Calculated properties

| crystal | symmetry | system | method | remark | result |
|---|---|---|---|---|---|
| a-Al2O3 surface covered with fluorine at 7.2 atoms/nm² | - | reaction F* + aniline → NHPh* + HF, 1.11 nm² periodic slab, gas held at 10 Pa | transition-state theory on HSE06-D3(BJ)//r2SCAN+rVV10 | not checked against measurements; one patch of a glass that a learned potential made; the slab has a lower form | Arrhenius activation energy of desorption of the gaseous product (250 °C) 0.29 eV; log10 of the rate constant of desorption of the gaseous product in s⁻¹ (250 °C) 12.4 |
| the gas-phase dissociative ionization e⁻ + HfCl3(OiPr) → HfCl3⁺ + OiPr + 2 e⁻ | - | - | B2GP-PLYP-D3(BJ)//ωB97X-D3(BJ) | not checked against measurements | thermochemical threshold energy at 0 K 13.37 eV |
| clean TiN (100) facet | - | bis(tert-butylimido)bis(dimethylamido)molybdenum adsorbed on a full inhibitor layer of acetic acid (bound by AcOH → C2H3O2* + ½ H2; 5.6 per nm²), less one molecule per cell,, 1.78 nm² periodic slab, gas held at 10 Pa | transition-state theory on r2SCAN+rVV10 | not checked against measurements; with estimated vibrations | log10 of the equilibrium fractional coverage by the intact molecule, ignoring reactions (250 °C) -5.7 |
| a-HfO2 (6.7 OH/nm²) | - | reaction O-H* + HfCp2Me2 → O-Hf(C5H5)Me2* + CpH (HfCp2Me2 = bis(cyclopentadienyl)dimethylhafnium) at a full inhibitor layer of bis(dimethylamino)dimethylsilane (bound by SiMe2(NMe2)2 + H* → SiC4H12N* + C2H7N; 1.7 per nm²), 1.19 nm² periodic slab, gas held at 10 Pa | transition-state theory on r2SCAN+rVV10 | not checked against measurements; an upper limit; from a constrained structure, not a true saddle; includes a rearrangement of the surface; one patch of a glass that a learned potential made; the final products' energy is unknown; the true top may be higher; with estimated vibrations | log10 of the net rate per site in s⁻¹, ignoring competing reactions (150 °C) -25.4; log10 of the net rate per site in s⁻¹, ignoring competing reactions (250 °C) -21.1; log10 of the net rate per site in s⁻¹, ignoring competing reactions (350 °C) -18.1 |
| 3C-SiC | F-43m | Ga on Si's site, with the pure elements as reservoirs | HSE06 | not checked against measurements | formation energy with Fermi level in mid gap 2.31 eV; most stable charge with Fermi level in mid gap -1 e; formation energy with Fermi level at valence band top (charge -1) 3.43 eV |
| antipolar orthorhombic Hf0.5Zr0.5O2 (space group Pbca) in which tantalum substitutes for 6.25% of the cations and nitrogen for 3.12% of the anions | - | no applied stress, one SQS realization with cell contents Hf15Zr15Ta2O62N2 | PBEsol | not checked against measurements | energy relative to the polar Pca21 phase -12.4 meV per formula unit |
| reaction Ru(EtCp)(dmpd)* + O* → Ru(CH3C(CH)CHC(CH2)CH3)(EtCp)* + OH* on Ru(0001) | - | dmpd: 2,4-dimethylpentadienyl | harmonic transition-state theory on rev-vdW-DF2 | this method missed its lab check on barriers | log10 of the backward rate constant in s⁻¹ (300 °C, per site at unit coverages) -15.3 |
| Si | - | Ir_i, total spin moment of 0 μB in the +1 charge state and 1 μB in the 0 charge state | HISS | the spin is unsure; such barriers missed their lab check, and real ones can be far lower | classical capture barrier from the configuration-coordinate curves (hole capture at charge 0) 0.44 eV; Marcus capture barrier (hole capture at charge 0) 0.22 eV |
| loss of one H from AlH2(N(CH3)3)* to form AlH(N(CH3)3)* and H* on mixed Al/Rh-terminated RhAl(110) | - | - | RPBE//rev-vdW-DF2 | this method puts whole depositions too far uphill | reaction energy (each species adsorbed separately) -0.09 eV |
| Mo(110) with one threefold-site O atom per two top-layer Mo atoms (2×1 periodicity) | - | C atom (in CH3; bonded to 3 H, and to 3 Mo of the surface) of reacted InMe3 (split into CH3In (on Mo) and 2 × CH3 (on Mo)), coverage 0.89 × 10¹⁴ cm⁻² | r2SCAN on r2SCAN+rVV10 geometries | other products may be lower | Bader charge of C (ground state) -0.50 e; Bader charge of C (with the core hole, counting its charge) -1.25 e; adsorbate's gain of Bader electrons with the core hole (which overstates the charge transfer) 0.66 |
| non-crystalline InGaZnO4 | - | Zn atom (bonded to 5 O; 3.13 Å from the defect) at an O vacancy holding one H (charge -1; as H on metal; the missing O was bonded to 1 In and 2 Zn; nearest metals Zn at 1.9 Å, In at 2.2 Å, Zn at 2.4 Å, Ga at 3.0 Å and Zn at 3.5 Å) | HSE06 on r2SCAN geometries | such values missed their lab check; a learned potential made the glass; metals trap two of the electrons, and in HSE06 such forms are almost never as stable as charge +1 | quadrupole coupling C_Q of ⁶⁷Zn -28.7 MHz |
| a-SiO2 (4.1 OH/nm²) | - | reaction O-H* + MoO2Cl2 → O-MoO2Cl* + HCl at a full inhibitor layer of acetic acid (bound by AcOH + OH* → C2H3O2* + H2O; 3.4 per nm²), less one molecule per cell,, lateral cell area: 1.45 nm² | rev-vdW-DF2//r2SCAN+rVV10 | not checked against measurements; an unconfirmed saddle; one patch of a glass that a learned potential made; the slab has a lower form | transition-state energy (relative to the separated reactants) 0.10 eV; activation barrier (from the adsorbed state) 0.73 eV |